First-principles data

cubic gallium arsenide, gallium-on-arsenic antisite paired with an arsenic-site vacancy (Ga$_{\mathrm{As}}$–V$_{\mathrm{As}}$), defect charge of -1 by r²SCAN (remark: such values missed their lab check; one k-point can split like atoms by about 0.3 eV) → initial-state As 3d binding-energy shift from the perfect crystal (one atom 5.3 Å from the defect's centre, the lower in value of 2 sorts there) -0.34 eV, initial-state As 3d binding-energy shift from the perfect crystal (one atom 5.3 Å from the defect's centre, the higher in value of 2 sorts there) -0.23 eV, initial-state As 3d binding-energy shift from the perfect crystal (one atom 5.9 Å from the defect's centre) -0.17 eV